DFT results

Q: What does ωB97M-V//r2SCAN+rVV10 give for the etch step (*Si)2(*SiH)Si(OH) + H2O(g) + H2O(g) → (*Si)(*SiH)Si(OH)2 + *SiH + H2O(g) (H2O breaking the Si-Si back bond, with a second H2O as the proton's relay) on Si(100)-(2×1) surface with every surface dimer terminated by one H per atom (1.18 nm^2 surface supercell) (remark: r2SCAN+rVV10 missed its lab check on barriers)?
A: The activation energy from the adsorbed state is 1.89 eV, the transition-state energy relative to the separated reactants is 0.96 eV and the energy barrier of the back reaction from the adsorbed products is 1.79 eV.

Task: estimate the r²SCAN result for $\mathrm{Se_{O}}$ in monoclinic HfO$_2$ (O site with Hf coordination number 3 and average bond distance 2.08 Å, supercell moment 0 μB for charge +4, 1 μB for charge +3, metastable atomic arrangement for charge +4) (remark: it has rearranged away from the named sites; one charge is never the lowest (negative U); the host also self-traps holes; such energies were too low in their lab check).
Answer: optical ionization energy (vertical) for hole detrapping from charge +4 2.72 eV

Q: What does HSE06 on r2SCAN geometries give for a Ga atom (bonded to 4 O; 3.14 Å from the defect) at an O vacancy holding two H (charge +2; as one H on metal and a hydroxyl; the missing O was bonded to 1 In and 3 Zn; nearest metals Zn at 1.9 Å, Zn at 2.0 Å, Zn at 2.4 Å, In at 2.6 Å and Ga at 3.1 Å) in a-InGaZnO (In:Ga:Zn = 1:1:4) (remark: such values missed their lab check; a learned potential made the glass)?
A: The nuclear quadrupole coupling constant C_Q of ⁷¹Ga is 10.7 MHz.

Q: What does a collision-limit estimate on r2SCAN-D4//PBE0-D3(BJ) give for the gas-phase reaction VO(OiPr)3 → V(OiPr)3 + O (remark: not checked against measurements; the functionals disagree widely)?
A: The upper-limit estimate of log10(k$_∞$ / s⁻¹) at T = 200 °C is -53.3, the upper-limit estimate of log10(k$_∞$ / s⁻¹) at T = 300 °C is -40.6 and the upper-limit estimate of log10(k$_∞$ / s⁻¹) at T = 400 °C is -31.6.

Q: What does ωB97M-V/C-PCM//B3LYP-D4 give for the aqueous Ge(OH)F$_2$-OGe(OH)$_3$ + F⁻ reaction (Ge–O cleavage, GeO$_2$ cluster model) (associative pathway, 3 additional explicit waters, etchant concentration 1 mol/L) (remark: this method missed its lab check)?
A: The ΔG(TS4) vs. separated reactants (Ge–O cleavage, 25 °C) is -34.6 kJ/mol and the Gibbs energy ΔG of the post-reactive complex relative to the reactants at infinite separation (25 °C) is -51.8 kJ/mol.

Q: What does CCSD(T)//ωB97X-D3(BJ) give for gaseous RhS (name: rhodium monosulfide) (remark: not checked against measurements)?
A: The vertical IE is 8.35 eV, the adiabatic ionization energy (AIE) is 8.31 eV, the vertical first electron affinity is 1.82 eV, the adiabatic electron affinity (AEA) is 1.83 eV and the anion VDE is 1.84 eV.

Task: estimate the RPBE//rev-vdW-DF2 result for the step from cyclo[C(CH$_2$CH$_2$)CHCHCHCH]* and O* (initial state) to cyclo[C(CHCH$_2$)CHCHCHCH]* and OH* (final state) on the Ru(10-11) facet (remark: only an estimate, as no saddle converged).
Answer: E$_a$ relative to separately adsorbed reactants 1.22 eV

Q: What does rev-vdW-DF2 give for SiOC(CF3)(CHC(CF3)(O)) adsorbed on Cu(111) (remark: this method missed its lab check; some starts fell apart, so it may be short-lived)?
A: The E$_{form}$ relative to H$_2$O, CH$_4$, SiH$_4$, HF and H$_2$ gases is 9.30 eV.

Q: What does r2SCAN + dilute-defect thermodynamics give for AlHf in Cmcm (Al-rich by 0.2 at.%) (remark: this method missed its lab check on diffusion in compounds)?
A: The effective diffusion activation energy, Al vacancy mechanism, c direction, 300 °C, including vacancy formation and migration is 3.99 eV, the effective diffusion activation energy, Hf vacancy mechanism, c direction, 300 °C, including vacancy formation and migration is 4.17 eV, the total effective activation energy Q$_c$ for diffusion parallel to the c axis by the Hf antisite/vacancy defect pair at 300 °C, sum of formation and migration terms is 6.34 eV, the Q$_{eff}$ (Al interstitial, ∥ c, 300 °C), formation plus migration is 4.13 eV and the Q$_{eff}$ (Hf interstitial, ∥ c, 300 °C), formation plus migration is 6.11 eV.

Q: What does r2SCAN+rVV10 give for propane adsorbed on hydroxylated α-Al2O3(0001), with 15.3 bridging OH per nm² (molecularly adsorbed at 0.73 per nm²) (remark: not checked against measurements)?
A: The E$_{slab}$+ads − E$_{slab}$ − E$_{ads}$,free is -0.34 eV.

Q: What does r2SCAN ΔSCF on r2SCAN+rVV10 geometries give for an N atom (in H7NSi3; bonded to 3 Si, and to Ti of the surface) of reacted trisilylamine (split into H8NSi3 (on Si and Ti) and H (on Si and Ti)) on bare C54-TiSi2(001) (coverage 0.64 per nm²) (remark: not checked against measurements; the thin slab distorts; the surface is metastable, as it has a lower form; other products may be lower)?
A: The N 1s binding energy shift relative to N bonded to 3 Si in gas-phase SiH$_3$(NSi$_2$H$_6$), with the work function of the adsorbate-free surface added is -2.38 eV, the nitrogen 1s chemical shift (initial-state part, relative to nitrogen bonded to 3 Si in SiH$_3$(NSi$_2$H$_6$) vapour, after adding the work function of the surface without adsorbates) is 0.38 eV and the final-state (FS) term of the N 1s CLS (ref. N bound to 3 Si in SiH$_3$(NSi$_2$H$_6$) gas, adsorbate-free surface WF added) is -2.76 eV.

Q: What does LAK on r2SCAN geometries give for an In atom (bonded to 5 O at 2.11 to 2.25 Å) in amorphous InGaZnO4 of low density (5.24 g/cm³) (defect-free, quenched sample 2) (remark: such values missed their lab check, which had only other elements; a learned potential made the glass; the sign means little, as η is near 1)?
A: The ¹¹⁵In C_Q is 231 MHz.

Task: estimate the ωB97M(2)//PBE0-D3(BJ) result for the gas-phase reaction Fe(CO)4(PH3) → Fe(CO)4 + PH3 (remark: this method missed its lab check; far from the other functionals; a ground state's spin is unsure).
Answer: bond dissociation energy at 298 K (as an enthalpy) 243.9 kJ/mol

Q: What does r2SCAN+rVV10//rev-vdW-DF2 give for the reaction Ru(tmm)* → Ru* + tmm* on Al-terminated RuAl(100) (tmm: trimethylenemethane) (remark: the same calculation in rev-vdW-DF2 missed its lab check)?
A: The E$_{TS}$ − E$_{IS}$, with the adsorbed reactant as initial state is 1.86 eV.

Task: estimate the ωB97M-V//ωB97X-D3(BJ) result for gaseous Al(NCO)3 (name: tris(isocyanato)aluminium).
Answer: contribution of nitrogen 2p atomic orbitals to the molecular orbital that loses an electron on vertical ionization 62 %, contribution of oxygen 2p atomic orbitals to the molecular orbital that loses an electron on vertical ionization 34 % and root-mean-square radius of the orbital emptied on vertical ionisation 2.9 angstrom

Q: What does r²SCAN give for an In atom (bonded to 6 O; 3.99 Å from the defect) at an O vacancy holding two H (charge 0; as two H on metals; the missing O was bonded to 2 In and 1 Zn; nearest metals In at 2.0 Å, Zn at 2.3 Å, In at 2.4 Å, Ga at 2.8 Å and Ga at 3.4 Å) in a-InGaZnO (In:Ga:Zn = 3:2:1) (remark: such values missed their lab check, which had only other elements; a learned potential made the glass)?
A: The ¹¹⁵In C_Q is 273 MHz and the quadrupole asymmetry parameter η is 0.75.